Simulation summary

Task: estimate the rev-vdW-DF2 result for CHOH* on PhEt-covered Mo(110) (1.7 PhEt nm⁻²) (1.75 nm² cell, PhEt: ethylbenzene) (remark: the search may have missed a lower arrangement of the layer).
Answer: d_min(C–Mo), adsorbate C to surface Mo 2.14 Å, d_min(O–Mo), adsorbate O to surface Mo 2.33 Å, length of the C–H bond in the adsorbed state 1.14 Å, length of the C–O bond in the adsorbed state 1.48 Å and length of the O–H bond in the adsorbed state 0.98 Å